Calculated properties

compound & space group & case & method & remark & result & experiment \\
\hline
Y4ZrNbZn6 & C2/m & - & HSE06 & - & calculated bandgap energy 0.00 eV & - \\
Ca2PtAu & Amm2, No. 38 & - & r2SCAN+SOC & - & DOS near EF (about ±0.2 eV) 0.354 states/eV per atom; Fermi velocity averaged over the Fermi surface 6.159 10⁵ m/s & - \\
LuAlSi2 & P-3m1, No. 164 & - & SG4 & - & heat of formation -0.45 eV atom⁻¹ & - \\
LaScPt2Zn & I-4m2, No. 119 & -1.5% (001) biaxial strain & HSEsol & without LO-TO splitting & highest-frequency Γ mode without LO–TO splitting 255 1/cm & - \\
In2Ga2S3Se & Cm & - & LDA & - & me* 0.14 mₑ & - \\
MgAl4As4Se & R3m & - & optB88-vdW & - & me* 0.35 mₑ & - \\
Sn2ScSbS5 & R3m, No. 160 & - & r2SCAN+rVV10 & - & wavenumber of the lowest-lying optical phonon at the Brillouin zone centre (negative if imaginary) 23.46 1/cm & - \\
TaAg2Cu3 & P4mm, No. 99 & - & PBEsol & - & cell volume per atom 14.2 A^3/atom & - \\
Ti3RuCN3 & R3m & - & r2SCAN & - & heat of formation -1.26 eV atom⁻¹ & - \\
HfZrCSi & Pmn21 & - & PET-MAD-S 1.6 (machine-learned potential) & - & G_Hill 75.73 GPa; aggregate Young's modulus Y (VRH) 186.7 GPa; ν (Hill average) 0.232; vL (polycrystal) 5.292 km/s; transverse wave speed cT in a polycrystalline solid 3.125 km/s; Debye temperature from elastic constants 404.2 K & - \\
TiNb2CN2 & Amm2, No. 38 & - & HSE12s+SOC & - & calculated bandgap energy 0.00 eV & - \\
La2BiSb & P4/mmm, No. 123 & - & r2SCAN+rVV10 & - & heat of formation -1.41 eV atom⁻¹ & - \\
YN & P6_3/mmc, No. 194 & - & DD-r2SCANH & - & calculated bandgap energy 1.95 eV & YN (Fm-3m): band gap = 1.5 eV \\
Hf2VSSe5 & P3m1, No. 156 & - & HSE06 & doubtful: it includes the strain energy of another functional's geometry & heat of formation -1.31 eV atom⁻¹ & - \\
SiC & P-6m2, No. 187 & +1% uniaxial deformation along [11-20] & r2SCAN+rVV10 & - & wavenumber of the lowest-lying optical phonon at the Brillouin zone centre (negative if imaginary) 61.28 1/cm & - \\
NiAs-type ScTe & P63/mmc & - & PBEsol & - & DOS near EF (about ±0.2 eV) 0.796 states/eV per atom & - \\